compound & symmetry & system & theory & result \\
\hline
FeMg3O4 & Fmmm & - & r2SCAN+U & energy above the convex hull 14 meV atom⁻¹; mass density 4.18 g/cc \\
Al4In3MgSr2 & P-4m2 & - & DFT-r2SCAN & formation energy from the elements -0.30 eV atom⁻¹ \\
Sn2UK3S6 & C2/m & - & r2SCAN+rVV10 & largest magnetic moment from the spin density integrated over an atomic sphere 1.25 μ_B \\
Ba2Zn3Ga & Cm & - & DFT-r2SCAN & 5d-projected local density of states at the Fermi level per eV per barium atom 0.65; 3d-projected local density of states at the Fermi level per eV per zinc atom 0.006; 4s-projected local density of states at the Fermi level per eV per gallium atom 0.026; 4p-projected local density of states at the Fermi level per eV per gallium atom 0.51 \\
In9Ag2Ba & P6/mmm & - & DFT-r2SCAN & In 5p orbital occupancy per atom 2.0; mean energy of the filled indium 5p states measured from the Fermi level -3.27 eV \\
Ni2LaCa & R3m & - & r2SCAN+rVV10 & intraband plasma frequency 1.82 eV; square root of the mean-square Fermi velocity 2.22 ×10⁵ m/s; ρ_0λ product 39.9 ×10⁻¹⁶ Ω m²; plasma frequency along the direction where it is lowest 1.64 eV; largest intraband plasma frequency 1.90 eV; ρ_0λ along the best axis 34.5 ×10⁻¹⁶ Ω m² \\
BiTlLiK & R3m & - & r2SCAN+rVV10 & energy above the convex hull 27 meV atom⁻¹; cohesive energy 2.26 eV atom⁻¹; mass density 5.84 g/cc; energy of formation including the spin-orbit interaction -0.398 eV atom⁻¹ \\
IrFeSrO6 & P312 & 193Ir Mössbauer spectroscopy & DFT-r2SCAN & isomer shift (IS) at the Ir site relative to Ir metal 0.97 mm/s \\
Ru3Hf3GeSi2 & P-62m & - & DFT-r2SCAN & shear modulus 109 GPa; Young's modulus of elasticity 279 GPa; Poisson coefficient 0.28; mass density 11.3 g/cc; inverse volume compressibility 209 GPa; A^U 0.18 \\
VTiKBr6 & C2/c & - & DFT-HSE06 & computed E_g 2.20 eV \\
AuLa4Te3 & Cmmm & - & r2SCAN+rVV10 & elastic constant C44 14.9 GPa; elastic constant C55 49.9 GPa; elastic constant C66 16.9 GPa \\
RbH3P2O6 & P-1 & - & r2SCAN shifted to the HSE06 gap & refractive index in the long-wavelength limit 1.56; ε_inf 2.43; refractive index n (λ = 589 nm) 1.57; optical birefringence (λ → ∞) 0.036; double refraction for 589 nm light 0.037; constringence 64 \\